| formula | space group | case | method | remark | result |
|---|---|---|---|---|---|
| aminated m-HfO₂(001) with 3.8 bridging NH₂/nm² and 3.8 bridging OH/nm² | - | surface Hf atom (bonded to 6 O, and to O of the adsorbate; 1.6 Å below the adsorbate-free surface's top heavy atom) beside intact adsorbed acetic acid, surface coverage 0.95 nm⁻² | HSE06 ΔSCF on r²SCAN+rVV10 geometries | its lab check passed, but had no case like this; the surface is metastable, as it has a lower form; at best metastable, as a reacted form is lower; a bond of the surface opens; less sure for a transition metal in a compound | core-level Hf 4f7/2 binding-energy shift (relative to the substrate's own line) 0.18 eV |
| O-site F in amorphous In-Ga mixed oxide ([In]:[Ga] = 1:5) | - | in place of an O atom that had three Ga nearest neighbors at 1.80, 1.85 and 1.95 Å | DD-PBE0 | a learned potential made the glass; not checked against measurements; one site in one model | transition level below conduction band (+1/-1) 0.37 eV |
| 4H-silicon carbide | - | In(C) defect, 4H, C(h) site, q = -1 | DFT (PBEsol) | from a small supercell, whose images affect the defect strongly | on-site force constant of In (softest direction) 21.5 eV/Å²; on-site force constant of In (intermediate direction) 23.1 eV/Å²; on-site force constant of In (stiffest direction) 23.1 eV/Å² |
| clean Ru(0001) surface | - | reaction RuO4 → RuO3* + O* at a full inhibitor layer of pivalic acid (bound by tBuCOOH → C5H9O2* + ½ H2; 3.8 per nm²), supercell area of 1.57 nm² | optB88-vdW//r²SCAN+rVV10 | not checked against measurements; from a constrained structure, not a true saddle; its electronic state is in doubt; the inhibitors move aside, over an unknown barrier | transition-state energy (relative to the separated reactants) -4.14 eV; activation barrier (from the adsorbed state) 0.03 eV; shift of the transition-state energy by the inhibitor (inhibited less uninhibited surface, each at its best site) 0.42 eV |
| α-quartz silica | - | V(O)–P(Si) pair, N↑ − N↓ equivalent to 1 μB at q = 0 and 0 μB at q = -1, higher-lying local minimum at q = -1 | hybrid DFT (HSE06) | such barriers missed their lab check, and real ones can be far lower | classical capture barrier from the configuration-coordinate curves (electron capture at charge 0) 0.01 eV; Marcus capture barrier (electron capture at charge 0) 0.01 eV |
| 1st TS for Si-Ge cleavage with HF₂⁻(aq) as the etching species and the SiH₂(OH)-GeH₃ cluster standing in for SiGe | - | 3 further explicit waters, etchant at 1 mol/L, associative path; at this point: Si-F forms and 2 H transfers | B3LYP-D4/C-PCM | - | Si-Ge distance (bond to the leaving group) 2.387 Å; magnitude of the imaginary frequency 227 cm-1; Si-F distance (forming bond) 2.416 Å; angle between the forming bond and the bond to the leaving group 77 degrees |
| reaction chain-C6* → 2 CCC* on Si-terminated C54-TiSi2(111) | - | chain-C6: a chain of bare carbon atoms | r²SCAN+rVV10//rev-vdW-DF2 | not checked against measurements; the surface itself rearranges | reaction energy (each species adsorbed separately) 0.19 eV |
| amorphous In-Zn mixed oxide with a molar In-to-Zn ratio of 2:1 | - | O atom (of those within 4 Å) whose 1s level changes most at an O vacancy (charge +2) | LAK on r²SCAN geometries | such values missed their lab check; a learned potential made the glass; some sites include a lasting rearrangement of the glass | size of the quadrupole coupling C_Q of ¹⁷O (mean over 8 sites) 2.41 MHz; size of the quadrupole coupling C_Q of ¹⁷O (lowest of 8 sites) 1.36 MHz; size of the quadrupole coupling C_Q of ¹⁷O (highest of 8 sites) 4.67 MHz; scatter (1σ) of the size of the quadrupole coupling C_Q of ¹⁷O (over 8 sites) 1.06 MHz; size of the quadrupole coupling C_Q of ¹⁷O (mean over the 3 sites where it's bonded to 3 In and 1 Zn) 1.91 MHz; size of the quadrupole coupling C_Q of ¹⁷O (mean over the 3 sites where it's bonded to 4 In) 2.21 MHz |
| unsupported ultrathin film of rutile-phase SnO₂ (P42/mnm) consisting of 6 cation planes parallel to (101) | - | equilibrium in-plane lattice, per-area values based on the as-cut area, adsorbate-free | one-shot HSE06 on r²SCAN+rVV10 orbitals and geometries | not checked against measurements; a one-shot gap may be too wide; the k-mesh can miss a band edge | electron affinity (from the bulk band edge, mean of both faces) 5.82 eV |
| otherwise H-covered Si(110) | - | reaction SiF4(g) → SiF3* + F* (dissociative adsorption) at two bonded surface atoms (bare Si and bare Si), 1.25 nm² cell | HSE06-D3(BJ)//r²SCAN+rVV10 with a ωB97M-V cluster correction | r2SCAN+rVV10 missed its lab check on barriers | activation barrier (from the adsorbed state) 0.47 eV; transition-state energy (relative to the separated reactants) 0.19 eV; reverse barrier 2.11 eV; overall barrier (largest rise from any state to a later one) 0.47 eV |
| m-Hf₀.₅Zr₀.₅O₂ (010) slab in vacuum (P21/c, 6 cation layers) | - | Hf and Zr planes interleaved one by one, 1×2 periodic cell, both faces bare | r²SCAN+rVV10 | not checked against measurements | mean bond length of O bound to 2 cations (at the surface) 1.98 Å; mean Bader charge of O bound to 2 cations (at the surface) -1.24 e; mean bond length of O bound to 4 cations (at the surface) 2.23 Å; mean Bader charge of O bound to 4 cations (at the surface) -1.37 e |
| clean W(110) surface | - | reaction Hf(OtBu)4 → Hf(OtBu)3* + OtBu* (Hf(OtBu)4 = tetrakis(tert-butoxo)hafnium) at a full inhibitor layer of 3-hexyne (bound by hexyne → C6H9* + ½ H2; 3.4 per nm²), at a gas pressure of 10 Pa, in a 1.48 nm² simulation cell | transition-state theory on r²SCAN+rVV10 | not checked against measurements; a surface atom is drawn up, over an unknown barrier; from a constrained structure, not a true saddle; the final products' energy is unknown; with estimated vibrations | log10 of the net rate per site in s⁻¹, ignoring competing reactions (150 °C) -63.1; log10 of the net rate per site in s⁻¹, ignoring competing reactions (250 °C) -52.4; log10 of the net rate per site in s⁻¹, ignoring competing reactions (350 °C) -45.2 |
| Si-O bond breaking by H₂SO₄(aq) in SiO₂ modeled as a Si(OH)₂F-OSi(OH)₃ cluster | - | 3 more waters included explicitly, 1 mol dm⁻³ etchant with its components already associated, proceeds associatively | r²SCAN-D4/SMD//B3LYP-D4 | this method missed its lab check | Gibbs energy of the reactant complex relative to the separated reactants (25 °C) 0.8 kJ/mol; Gibbs energy of the first intermediate relative to the separated reactants (adduct, 25 °C) 41.5 kJ/mol; Gibbs energy of the second transition state relative to the separated reactants (H transfer, 25 °C) 64.2 kJ/mol; Gibbs energy of the second intermediate relative to the separated reactants (adduct, 25 °C) 66.7 kJ/mol; Gibbs energy of the third transition state relative to the separated reactants (Si-O breaks, 25 °C) 67.8 kJ/mol; Gibbs energy of the product complex relative to the separated reactants (25 °C) 34.4 kJ/mol |
| proton bound to O at the 180° domain wall on (11-20) in R3c LiNbO3 | - | Y wall, defect charged +1, at (0.875, 0.25, 0.625) of the rhombohedral cell of the unpolarized parent, 82 Å² of wall for each defect | r²SCAN on r²SCAN+rVV10 geometries | not checked against measurements | barrier for the same area of wall without the defect 0.214 eV |
| amorphous multicomponent oxide with In, Ga and Zn cations in a mole ratio of 1:1:4 | - | O atom (bonded to 1 Ga and 2 Zn; 3.66 Å from the defect) at an O vacancy (charge +2; the missing O was bonded to 1 In and 3 Zn; nearest metals Zn at 1.9 Å, Zn at 2.1 Å, In at 2.2 Å, Zn at 2.5 Å and Zn at 3.6 Å) | DFT (r2SCAN) | not checked against measurements; a learned potential made the glass; without the cell's charged background, about 0.2 eV higher per unit of positive charge; with the core hole its sign may differ | initial-state O 1s binding-energy shift (relative to its element's mean in the defect-free film) -0.22 eV; initial-state O 1s binding-energy shift (relative to the same atom without the defect) -0.02 eV |
| β-phase Ga₂O₃ (C2/m) at a doping level of 3.2×10²¹ cm⁻³ (Mo substituting for 8.33% of the Ga atoms) | - | ordered neutral dopants, site CN = 6 (O neighbors), undoped-host lattice (r2SCAN), w/o SOC | DFT (r2SCAN) | not checked against measurements | computed mean energy of the lowest majority-spin impurity band in the gap (above the valence band edge) 2.36 eV; computed bottom of the lowest majority-spin impurity band in the gap (above the valence band edge) 2.21 eV; computed top of the lowest majority-spin impurity band in the gap (above the valence band edge) 2.47 eV; filling of the lowest majority-spin impurity band in the gap 100 %; share on Mo of the lowest majority-spin impurity band in the gap 82 %; share on Mo's neighbors of the lowest majority-spin impurity band in the gap 9 % |
| amorphous InGaZnO₄ (a-InGaZnO₄) | - | O atom (bonded to 3 In and 1 Zn at 2.11 to 2.35 Å), quenched sample no. 1, free of defects | DFT (r2SCAN) | such values missed their lab check; a learned potential made the glass | quadrupole coupling C_Q of ¹⁷O -1.79 MHz; field-gradient asymmetry η 0.68 |
| orthorhombic AuTe₂I | Pmma | structure optimized with r2SCAN, axes chosen so that a > c > b | LAK | without dispersion, so weakly bound layers or chains may lie too far apart; its Fermi surface is small, so slight doping could change this greatly | mean Fermi velocity 3.76 ×10⁵ m/s |
| gas-phase dissociative electron attachment e⁻ + EtPO3H2 → PO(OH)2 + C2H5⁻ | - | parent molecule: ethylphosphonic acid | ωB97M-V//ωB97X-D3(BJ) | not checked against measurements | thermochemical threshold energy at 0 K 4.15 eV |
| gas-phase silyl group transfer between HfI₄ and SiH₄ producing Hf(SiH₃)I₃ and HI | - | - | PW6B95-D3(BJ)//ωB97X-D3(BJ) | not checked against measurements | reaction enthalpy at 298 K 189.0 kJ/mol |
| the aqueous equilibrium [In(C10H12N2O8)(H2O)2]⁻ ⇌ [In(C10H12N2O8)(OH)]²⁻ + H2O + H⁺ | - | ligand, in any protonation state: ethylenediaminetetraacetate | ωB97M-V/SMD//B3LYP-D4 with 12 explicit outer waters | this method missed its lab check; the method's mean absolute error on like measurements is 1.6 log units | pKa at 25 °C 7.0; standard Gibbs energy of reaction at 25 °C 39.9 kJ/mol |
| encounter complex of RhCl(CO) and CH₃OH en route to the oxidative-addition product RhH(CH₃O)Cl(CO) in the gas phase | - | triplet state | PW6B95-D3(BJ)//ωB97X-D3(BJ) | not checked against measurements | enthalpy at 298 K relative to the separated reactants -61.2 kJ/mol |
| isolated neutral S–Rb atom pair | - | lowest-energy electronic solution found, head-on encounter, energy as E_CM | scalar-relativistic ωB97M-V | not checked against measurements | distance of closest approach (at 1 eV) 1.976 Å; distance of closest approach (at 3 eV) 1.857 Å; distance of closest approach (at 10 eV) 1.619 Å; distance of closest approach (at 30 eV) 1.340 Å; distance of closest approach (at 100 eV) 1.050 Å; distance of closest approach (at 300 eV) 0.775 Å |
| L12 ZrIr3 | Pm-3m | - | DFT (r2SCAN) | not checked against measurements | share of the projected density of states at the Fermi level (Zr s orbitals) 6 %; share of the projected density of states at the Fermi level (Zr p orbitals) 1 %; share of the projected density of states at the Fermi level (Zr d orbitals) 11 %; share of the projected density of states at the Fermi level (Ir s orbitals) 3 %; share of the projected density of states at the Fermi level (Ir p orbitals) 5 %; share of the projected density of states at the Fermi level (Ir d orbitals) 74 % |